{"compound": "amorphous InGaZnO₄ quenched at 270 K/ps", "system": "Zn atom (bonded to 4 O; 3.15 Å from the defect) (the lower in coupling of 2 such) at interstitial H (charge +1; as a hydroxyl; nearest metals Ga at 2.4 Å, Zn at 2.4 Å, Zn at 2.6 Å, Zn at 2.9 Å and Zn at 3.2 Å)", "method": "HSE06 on r2SCAN geometries", "remark": "such values missed their lab check; a learned potential made the glass", "electric quadrupole interaction constant C_Q(⁶⁷Zn) [MHz]": 14.7}